Computed values

first transition state in the aqueous cleavage of the Ga-N bond of Ga(OH)2(H2O)-NHGa(OH)2(H2O) (a cluster model of GaN) by HF2⁻ with NH4⁺, 3 further explicit waters, etchant at 1 mol/L, its parts already together, a path on which the metal first binds the new group; at this point: Ga-F forms by ωB97M-V/SMD//B3LYP-D4 => Ga(central)–N(leaving) Wiberg index 0.54, IAO atomic charge at the Ga centre 1.35 e, q_IAO(leaving N) -0.95 e, Wiberg bond order of the Ga–F bond being formed 0.17
first transition state in the aqueous cleavage of the Ga-N bond of [Ga(OH)3-NH2]⁻ (a cluster model of GaN in an alkali) by F⁻, 3 further explicit waters, etchant at 1 mol/L, a path on which the metal first binds the new group; at this point: Ga-F forms by ωB97M-V/SMD//B3LYP-D4 (remark: continuum solvation is poor at so high a charge) => Ga(central)–N(leaving) Wiberg index 0.48, IAO atomic charge at the Ga centre 1.31 e, q_IAO(leaving N) -0.81 e, Wiberg bond order of the Ga–F bond being formed 0.13